formula, case, theory, remark, electronic energy difference (singlet minus triplet) [eV]
gaseous MnCp(CO)(PF3), name: carbonyl(cyclopentadienyl)(trifluorophosphine)manganese, PBE0-D3(BJ)//ωB97X-D3(BJ), a ground state's spin is unsure, 0.29